DFT results

Task: estimate the r2SCAN+D3(BJ) result for a substitutional As impurity at the Zn site (AsZn) in Mg₂ZnSSe₂ in I4̄m2, No. 119 (As doping level: 11.1%).
Answer: cell spin magnetic moment 1 μ_B and max. atomic spin moment m_s 0.326 μ_B

Q: What does PBE+D3(BJ) give for a neutral Hf interstitial (Hfᵢ) in hafnium dioxide in P3̄m1, No. 164 (27 atoms per supercell) (remark: doubtful: the moment doesn't fit the electron count, so bands are partly filled on this k-mesh)?
A: The cell spin magnetic moment is 1.054 μ_B and the max. atomic spin moment m_s is 0.091 μ_B.

Q: What does GGA-PBE give for a substitutional C impurity at the N site (CN) (next to 1 Hf and 3 Si) in Hf₃Si₃N₈ in R3̄m, No. 166 (1 out of 16) (remark: doubtful: the moment doesn't fit the electron count, so bands are partly filled on this k-mesh)?
A: The cell spin magnetic moment is 0.629 μ_B and the max. atomic spin moment m_s is 0.220 μ_B.

Task: estimate the r2SCAN+D4 result for a substitutional P impurity at the O site (PO) in aluminum oxide chloride in Pmmn, No. 59 (1 out of 8).
Answer: cell spin magnetic moment 1 μ_B and max. atomic spin moment m_s 0.318 μ_B

Q: What does PBE+rVV10L give for a substitutional Sb impurity at the Zn site (SbZn) (site 1 of 3) in Mg₃Zn₃S₅Se in P3m1, No. 156 (1 out of 12) (remark: doubtful: the moment doesn't fit the electron count, so bands are partly filled on this k-mesh)?
A: The cell spin magnetic moment is 0.787 μ_B and the max. atomic spin moment m_s is 0.220 μ_B.

Task: estimate the WC result for a substitutional N impurity at the O site (NO) (site 1 of 2) in Cs₃TaO₈ in I4̄2m, No. 121 (1 out of 16).
Answer: cell spin magnetic moment 1 μ_B and max. atomic spin moment m_s 0.650 μ_B

Q: What does GGA-PBEsol give for a substitutional Cd impurity at the Bi site (CdBi) (site 2 of 2) in ScBi₂FeO₆ in R3, No. 146 (1 out of 6) (remark: doubtful: the moment doesn't fit the electron count, so bands are partly filled on this k-mesh)?
A: The cell spin magnetic moment is 12.75 μ_B and the max. atomic spin moment m_s is 3.925 μ_B.

Q: What does GGA-PBEsol give for a neutral Al vacancy in AlN in R-3m (under +0.8% of biaxial strain in the (111) plane, 32-atom cell) (remark: doubtful)?
A: The cell spin magnetic moment is 0.901 μ_B.

Task: estimate the WC result for S substituting for N in LiH2N in C2 (1 in 8).
Answer: cell spin magnetic moment 1 μ_B and max. atomic spin moment m_s 0.252 μ_B

Q: What does GGA-PBEsol give for a neutral Cl vacancy defect (VCl) in K₂BrCl in P4/mmm, No. 123 (32 atoms per supercell)?
A: The cell spin magnetic moment is 1 μ_B and the max. atomic spin moment m_s is 0.014 μ_B.

Task: estimate the DFT-LDA result for neutral antisite Mg on the Si sublattice (MgSi) in chalcopyrite magnesium silicon nitride in I4̄2d, No. 122 (32 atoms per supercell).
Answer: cell spin magnetic moment 2 μ_B and max. atomic spin moment m_s 0.373 μ_B

Task: estimate the DFT-LDA result for C substituting for N (site 1 of 2) in BN in P-6m2 (1 in 18).
Answer: cell spin magnetic moment 1 μ_B and max. atomic spin moment m_s 0.549 μ_B

Task: estimate the r2SCAN+D3(BJ)-ATM result for a neutral C vacancy defect (VC) in wurtzite germanium carbide (48 atoms per supercell).
Answer: cell spin magnetic moment 2 μ_B and max. atomic spin moment m_s 0.121 μ_B

Task: estimate the r²SCAN result for a substitutional Co impurity at the Os site (CoOs) in B20 osmium monosilicide (Co doping level: 25%).
Answer: cell spin magnetic moment 1 μ_B and max. atomic spin moment m_s 1.159 μ_B

Q: What does r²SCAN give for a substitutional N impurity at the O site (NO) (site 2 of 8) in HfTi₃O₈ in Cm, No. 8 (N doping level: 12.5%)?
A: The cell spin magnetic moment is 1 μ_B and the max. atomic spin moment m_s is 0.565 μ_B.

Task: estimate the DFT-LDA result for a substitutional C impurity at the N site (CN) (next to 3 Si) in Ge₃Si₃N₈ in P6̄, No. 174 (C doping level: 12.5%) (remark: doubtful).
Answer: cell spin magnetic moment 0.099 μ_B and max. atomic spin moment m_s 0.075 μ_B

Q: What does rSCAN give for a neutral Ga vacancy defect (VGa) (next to 4 P) in Ga₃P₂As in I4̄m2, No. 119 (30 atoms per supercell)?
A: The cell spin magnetic moment is 1.094 μ_B and the max. atomic spin moment m_s is 0.074 μ_B.

Q: What does HSE give for a substitutional Pb impurity at the In site (PbIn) in InGaS₃ in R3c, No. 161 (1 out of 6) (remark: doubtful)?
A: The cell spin magnetic moment is 0.500 μ_B and the max. atomic spin moment m_s is 0.085 μ_B.

Q: What does PBE+D3(BJ) give for a substitutional Hg impurity at the Ga site (HgGa) in In₃GaSe₄ in P3m1, No. 156 (1 out of 4) (remark: doubtful: the moment doesn't fit the electron count, so bands are partly filled on this k-mesh)?
A: The cell spin magnetic moment is 0.555 μ_B and the max. atomic spin moment m_s is 0.033 μ_B.

Q: What does GGA-PBE give for a substitutional Sb impurity at the Te site (SbTe) in Mg₂Hg₂Se₃Te in P3m1, No. 156 (1 out of 4) (remark: doubtful: the moment doesn't fit the electron count, so bands are partly filled on this k-mesh)?
A: The cell spin magnetic moment is 0.667 μ_B and the max. atomic spin moment m_s is 0.151 μ_B.

Task: estimate the DFT-LDA result for a neutral Ga vacancy in zinc-blende GaP in F-43m (32-atom cell) (remark: doubtful: the moment doesn't fit the electron count, so bands are partly filled on this k-mesh).
Answer: cell spin magnetic moment 1.888 μ_B and max. atomic spin moment m_s 0.141 μ_B

Q: What does optB86b-vdW give for Pb substituting for Mo in MoCoSi in F-43m (1 in 8)?
A: The cell spin magnetic moment is 0.001 μ_B and the max. atomic spin moment m_s is 0.001 μ_B.

Q: What does GGA-PBEsol give for a substitutional As impurity at the Se site (AsSe) (site 1 of 3) in Ca₂TeSe in P4/mmm, No. 123 (1 out of 8) (remark: doubtful)?
A: The cell spin magnetic moment is 0.299 μ_B and the max. atomic spin moment m_s is 0.079 μ_B.

Q: What does r²SCAN give for neutral H at an interstitial site (Hᵢ) in Rb₂MnS₂ in Ibam, No. 72 (30 atoms per supercell) (remark: not the ground state)?
A: The cell spin magnetic moment is 29 μ_B and the max. atomic spin moment m_s is 4.219 μ_B.

Task: estimate the DFT-LDA result for a substitutional Si impurity at the N site (SiN) (next to 3 Al and 1 Sc) in ScAlN₂ in R3m, No. 160 (1 out of 14).
Answer: cell spin magnetic moment 1 μ_B and max. atomic spin moment m_s 0.217 μ_B

Q: What does r²SCAN give for a neutral Te vacancy (next to 4 Bi and 2 Sb) in a sheet of BiSbSe2Te (20-atom cell) (remark: doubtful)?
A: The cell spin magnetic moment is 0.222 μ_B and the max. atomic spin moment m_s is 0.041 μ_B.

Task: estimate the PBEsol+D3 result for a substitutional Hg impurity at the Al site (HgAl) (site 7 of 7) in Al₇P₂As₅ in R3m, No. 160 (1 out of 28) (remark: doubtful: the moment doesn't fit the electron count, so bands are partly filled on this k-mesh).
Answer: cell spin magnetic moment 0.556 μ_B and max. atomic spin moment m_s 0.120 μ_B

Task: estimate the GGA-PBE result for P substituting for C (next to 3 Hf and 1 Si) in HfSiC2 in R3m (under +2.25% of biaxial strain in the (0001) plane (on the ordered crystal's own axes), 7.14% P).
Answer: cell spin magnetic moment 0.912 μ_B and max. atomic spin moment m_s 0.065 μ_B

Q: What does r²SCAN give for neutral antisite Mn on the Rh sublattice (MnRh) in LiMnRhO₄ in Imma, No. 74 (28 atoms per supercell)?
A: The cell spin magnetic moment is 14.06 μ_B and the max. atomic spin moment m_s is 2.757 μ_B.

Q: What does PBE+D3(BJ) give for a substitutional Cl impurity at the Se site (ClSe) in a sheet of germanium monoselenide (-1% in-plane biaxial strain, 1 in 16 substituted) (remark: doubtful: the moment doesn't fit the electron count, so bands are partly filled on this k-mesh)?
A: The cell spin magnetic moment is 0.511 μ_B and the max. atomic spin moment m_s is 0.113 μ_B.

Task: estimate the GGA-PBEsol result for a substitutional K impurity at the Ba site (KBa) in tetragonal barium dioxide in I4/mmm, No. 139 (1 out of 8).
Answer: cell spin magnetic moment 0.967 μ_B and max. atomic spin moment m_s 0.067 μ_B

Q: What does r²SCAN give for a substitutional Sb impurity at the Si site (SbSi) in kalsilite (KAlSiO₄) in P6₃, No. 173 (1 out of 6)?
A: The cell spin magnetic moment is 1.002 μ_B and the max. atomic spin moment m_s is 0.179 μ_B.